Within r²SCAN+rVV10, In5 cluster on Ag(111) (lowest heaped or upright form) is found to have a shortest In-In distance in the cluster of 3.10 Å, a shortest adsorbate–Ag(surface) distance of 2.81 Å, a Bader charge transfer from the cluster to the support (positive when the cluster loses electrons) of 0.85 e, a Σm_Hirshfeld over the cluster atoms (spin only) of 0.0 μ_B and a cluster–support adhesion energy, E_adh (gas-phase cluster fixed in the adsorbed geometry as reference, positive for binding) of 6.28 eV.
a 3-atom In cluster on monolayer MoTe2 (lowest flat-lying form) was studied in r²SCAN+rVV10, where its shortest In-In distance in the cluster equals 3.07 Å, its shortest adsorbate–Te(surface) distance equals 2.94 Å, its Bader charge transfer from the cluster to the support (positive when the cluster loses electrons) equals 0.58 e, its Σm_Hirshfeld over the cluster atoms (spin only) equals 0.5 μ_B and its cluster–support adhesion energy, E_adh (gas-phase cluster fixed in the adsorbed geometry as reference, positive for binding) equals 1.89 eV.